DFT results

| formula | case | functional | remark | (+1/0) charge transition level above the VBM of amorphous Al2O3 [eV] |
|---|---|---|---|---|
| V_O with added H near the a-Al2O3/a-SiO2 interface | 5.2 angstroms inside the Al2O3 (amorphous) from interface 1 | HSE06 | one site in one model; one charge is only metastable; the glass itself may hold the carrier; includes a wider rearrangement of the stack; its depth differs with its charge; this method missed its lab check | 5.58 |